Calculated properties

compound	symmetry	system	functional	remark	energy of H2O's fragments side by side in r2SCAN [eV]
(100) AsLa3S3 surface	#198	-	r²SCAN	on (100), O next to La, H to As	-2.24
(121) perovskite GaLuO3 surface	#62	-	r²SCAN	on (121), O next to Ga and Lu, H to O	-1.55
rock-salt TiN	Fm-3m	(100) surface	r²SCAN	on (100), O next to Ti, H to N	-0.44
(11-21) B2LaRu3 surface	#191	-	r²SCAN	on (11−21), O next to La and Ru, H to Ru	-1.93
(111) AuCu3-type Sn3U surface	-	-	r²SCAN	on (111), O next to U, H to Sn	-0.69
(010) GeSiTi surface	#63	-	r²SCAN	on (010), next to Ge and Ti	-0.09
(112) DyGa5Rh surface	#123	-	r²SCAN	on (112), next to Dy and Ga	-1.35
Ac5SnTe4	I4/m	(001) surface	r²SCAN	on (001), next to Ac	-1.47